Computed values

formula & symmetry & case & theory & remark & energy of the highest transition state relative to the substitutional impurity [eV] \\
\hline
Ti & P63/mmc & Li migration by the interstitial mechanism & optB86b-vdW on r²SCAN geometries & the same calculation in r2SCAN missed its lab check; a lower path may be missing & 2.01 \\
Hf (hafnium) & P6₃/mmc, No. 194 & migration of the Be interstitial & RPBE on r²SCAN geometries & the same calculation in r2SCAN missed its lab check & 1.68 \\
W (tungsten) & Pm-3n, No. 223 & migration of the Fe interstitial & DFT-r2SCAN & this method missed its lab check & 5.48 \\